Calculated properties

crystal	symmetry	method	lattice constant a [Å]	lattice constant b [Å]	lattice constant c [Å]	density [g/cm³]	mean distance to the nearest neighbour [Å]	β of the conventional cell [°]
Ni8GeSi7	Pm	DFT-PBEsol	5.567	3.329	10.35	6.399	2.273	90.08